First-principles data

Experiment gives SrZrO3 (perovskite, Pnma) at ambient pressure a Young's modulus of 170 GPa. Calculations on SrZrO3 in Pm-3m (at 5 GPa) with BLYP yield a modulus of rigidity (Hill average) of 92.36 GPa, an E_Hill of 233.9 GPa, an elastic tensor component C11 of 335.0 GPa, an elastic tensor component C12 of 82.78 GPa and an elastic tensor component C44 of 74.83 GPa.
Calculations on TiSiO4 in F-43m with DFT (PBEsol) yield an a-axis length of 7.929 angstrom, a volumetric mass density of 1.865 g cm⁻³ and a mean nearest-neighbour (NN) spacing of 1.662 angstrom.
With GFN1-xTB (tight binding), we obtain for InGa2Al3P6 in Cm a mean atomic volume of 22.4 Å3/atom.
Calculations on Cu3Pt intermetallic in Pm-3m with PET-OMAD-S (machine-learned potential) yield a bulk modulus B of 185 GPa.
Calculations on AgBiCl4 (silver bismuth chloride) in C2/m with hybrid DFT (HSE06) yield a calculated energy gap of 2.91 eV.
Calculations on FeNiB2 (iron nickel boride) in Pmc21 with DFT (PBEsol) yield a maximum distance from B to its first-shell neighbors of 2.150 angstrom.
Calculations on LuAl2GaO6 in R3 with DFT-LDA yield a directionally averaged hole effective mass (harmonic mean) of 3.006 m_e.
With HSE06@PBE, we obtain for PbHgS2 (lead mercury sulfide) in P3m1 (on the lattice of PbCdS2) a calculated energy gap of 1.31 eV.
With mBJ, we obtain for Zn3SeTe2 in I-4m2 (+2.4% uniaxial strain along [001]) a me* of 0.18 m_e.
With DFT (r2SCAN), we obtain for GaSb in P4/mmm (remark: doubtful) a mean Fermi velocity ⟨vF⟩ of 11.40 10⁵ m/s.
Calculations on Ta2S5 (tantalum sulfide) in Cmmm (at 1.5 GPa) with DFT (r2SCAN) yield a density of states within about 0.2 eV of the Fermi energy of 0.479 states/eV per atom.
With WC, we obtain for V2RuCoSi2 in Pmn21 a mean atomic volume of 12.7 Å3/atom.